Cd3HgSe4 (Amm2) / HSE06 / effective mass of electrons: 0.08 mₑ
Fr4OCl2 (I4/mmm) / HISS / effective mass of electrons: 0.39 mₑ
MgLuAlO4 (#160) / PBEsol / effective mass of electrons: 0.37 mₑ
CaSn2S3 (#139) / r2SCAN / effective mass of electrons: 0.12 mₑ
HgZn2Te3 (#44) / r2SCAN / effective mass of electrons: 0.07 mₑ
In3BiSb2S6 (#8) / rVV10 / effective mass of electrons: 0.43 mₑ
Bi2SeO6 (#68) / PBEsol / effective mass of electrons: 0.47 mₑ
RbKH2I4 (#97) / PBEsol / effective mass of electrons: 0.29 mₑ
Li2BaSiSTe3 (#8) / r2SCAN / effective mass of electrons: 0.38 mₑ
CsKCa2Sb2 (#99) / HSE06 (remark: doubtful) / effective mass of electrons: 0.24 mₑ
GeSSe (#49) / rVV10 / effective mass of electrons: 0.50 mₑ
Al5PAsSb3 (#44) / r²SCAN+D3(BJ) / effective mass of electrons: 0.40 mₑ
Mg2ZnCdSSe3 (Cm) / r2SCAN / effective mass of electrons: 0.17 mₑ
Al8P5BiAs2 (#6) / HLE17 / effective mass of electrons: 0.34 mₑ
PbCdI4 (#12) / r²SCAN+rVV10 / effective mass of electrons: 0.41 mₑ
Ba2Ag2S2Se (#12) / r²SCAN+D4 / effective mass of electrons: 0.31 mₑ